DFT results

amorphous In-Ga-Zn oxide (In:Ga:Zn = 3:2:1), O atom (neighbours Ga at 1.84 Å (which has 4 O), Zn at 1.96 Å (4 O), In at 2.04 Å (4 O); 2.72 Å from the defect) at an O vacancy (charge +2; the missing O was bonded to 2 In and 1 Zn; nearest metals In at 2.3 Å, In at 2.6 Å, Zn at 2.8 Å, Ga at 2.9 Å and Ga at 3.4 Å), 1 eV broadening, energy scale calibrated to ZnO's measured peak | r2SCAN with half a core hole (remark: not checked against measurements; a learned potential made the glass) | O K-edge absorption cross section at the 1st of 3 peaks 1.11 Mb | cross section at the 2nd of 3 maxima in the O K-edge NEXAFS 1.20 Mb | maximum cross-section of the 3rd of 3 peaks in the O K-edge absorption spectrum 0.55 Mb
a-GaZnO (Ga:Zn = 1:2), O atom (neighbours Ga at 1.83 Å (which has 4 O), Zn at 1.90 Å (3 O), Zn at 2.01 Å (4 O); 2.82 Å from the defect) at an O vacancy (charge 0; the missing O was bonded to 1 Ga and 3 Zn; nearest metals Zn at 1.5 Å, Ga at 1.7 Å, Zn at 2.0 Å, Zn at 3.1 Å and Zn at 3.2 Å), broadening of 1 eV, energy axis shifted so the ZnO peak matches experiment | r2SCAN with half a core hole (remark: not checked against measurements; a learned potential made the glass) | O K-edge absorption cross section at the 1st of 5 peaks 1.02 Mb | cross section at the 2nd of 5 maxima in the O K-edge NEXAFS 0.88 Mb | maximum cross-section of the 3rd of 5 peaks in the O K-edge absorption spectrum 0.79 Mb | oxygen K-edge X-ray absorption cross section at peak 4 of 5 0.57 Mb | oxygen K-edge X-ray absorption cross section at peak 5 of 5 0.56 Mb
a-InZnO (In:Zn = 1:5), O atom (neighbours Zn at 2.07 Å (which has 4 O), In at 2.11 Å (4 O), In at 2.12 Å (4 O), Zn at 2.23 Å (4 O); 2.32 Å from the defect) at an O vacancy (charge +2; the missing O was bonded to 3 In and 1 Zn; nearest metals In at 2.3 Å, In at 2.4 Å, In at 2.7 Å, Zn at 2.8 Å and Zn at 3.2 Å), broadening of 1 eV, energy axis shifted so the ZnO peak matches experiment | LAK with a full core hole on r2SCAN geometries (remark: not checked against measurements; a learned potential made the glass) | O K-edge absorption cross section at the 1st of 4 peaks 0.88 Mb | cross section at the 2nd of 4 maxima in the O K-edge NEXAFS 0.95 Mb | maximum cross-section of the 3rd of 4 peaks in the O K-edge absorption spectrum 0.42 Mb | oxygen K-edge X-ray absorption cross section at peak 4 of 4 0.40 Mb
a-InGaO (In:Ga = 2:1), O atom (of a hydroxyl; neighbours In at 2.15 Å (which has 5 O), In at 2.20 Å (6 O), In at 2.25 Å (6 O); H at 0.986 Å; 0.99 Å from the defect) at interstitial H (charge +1; as a hydroxyl; nearest metals In at 2.5 Å, In at 2.7 Å, Ga at 2.7 Å, In at 2.7 Å and In at 2.9 Å), broadening of 1 eV, energy axis shifted so the ZnO peak matches experiment | LAK with a full core hole on r2SCAN geometries (remark: not checked against measurements; a learned potential made the glass) | O K-edge absorption cross section at the 1st of 4 peaks 1.00 Mb | cross section at the 2nd of 4 maxima in the O K-edge NEXAFS 1.21 Mb | maximum cross-section of the 3rd of 4 peaks in the O K-edge absorption spectrum 0.77 Mb | oxygen K-edge X-ray absorption cross section at peak 4 of 4 0.79 Mb